DFT results

Formula	System	Method	Mean Mg–C bond distance [angstrom]	Average bridged Mg–Mg distance [angstrom]	Smallest intermolecular H–H separation [angstrom]	Shortest C···H contact between neighbouring molecules [angstrom]	Smallest intermolecular C–C separation [angstrom]	Shortest Mg···C contact between neighbouring molecules [angstrom]
solid Mg2(tBu)4	molecular crystal in the P21/c structure, primitive cell of 4 formula units	rev-vdW-DF2	2.262	2.664	2.19	2.82	3.68	3.49